Within PBE+D3(BJ), Mo4S4SeTe3 (Pm) (biaxially strained by +0.5% in the (001) plane) is found to have an atomic volume of 20.7 Å^3/atom.

Within r2SCAN meta-GGA, SrTiO3 (P63/mmc) (+1% uniaxial strain along [1-100]) is found to have a directional harmonic mean hole mass ⟨1/mh*⟩⁻¹ of 1.591 m₀, a strain energy of 0.711 meV atom⁻¹ and an applied uniaxial stress (σ > 0 for tension) of 1.933 GPa.

WMoS3Se (Cm) was studied in r2SCAN+rVV10, where its calculated direct gap Eg,dir equals 1.433 eV.

Ti3MoIrCu5 (Amm2) (P = 8 GPa) was studied in DFT (PBEsol), where its DOS near EF (about ±0.2 eV) equals 0.700 states/eV per atom.